DFT results

Crystal; System; Functional; Remark; Result
Pca2₁ Hf₀.₅Zr₀.₅O₂ with 18.8% Dy on cation sites, compensated by vacancies on 4.69% of O sites; cell and ions relaxed to zero stress, single Hf₁₃Zr₁₃Dy₆O₆₁ SQS cell; r2SCAN+rVV10; "not checked against measurements; the polar phase is strongly distorted; a more distorted form of the stress-free polar phase is lower"; "lattice constant a 5.240 Å; lattice constant b 5.131 Å; lattice constant c 5.138 Å"
rutile cell of 8 TiO₂ formula units in which hafnium replaces 1 of the titanium atoms; (110) film clamped to the lattice of IrO2, space group Imm2, the ideal rutile cell's axes a ≤ b; r2SCAN+rVV10; "not checked against measurements; functionals give different space groups; for one orientation of the dopants"; "lattice constant a 4.507 Å; lattice constant b 4.507 Å; lattice constant c 3.161 Å; volume per formula unit 32.10 Å³; largest deviation of a cell angle from 90° 0.3 degrees"
rock salt ZnO with uncompensated vacancies on 4.17% of the O sites; stress-free, Zn48O46 cell; LDA; not checked against measurements; lattice constant a 4.207 Å
polar orthorhombic (Pca21) Hf0.5Zr0.5O2 with Fe on 12.5% of the cation sites and compensating vacancies on 3.12% of the O sites; stress-free, one quasi-random Hf14Zr14Fe4O62 cell; PBEsol; not checked against measurements; "lattice constant a 5.239 Å; lattice constant b 5.016 Å; lattice constant c 5.057 Å"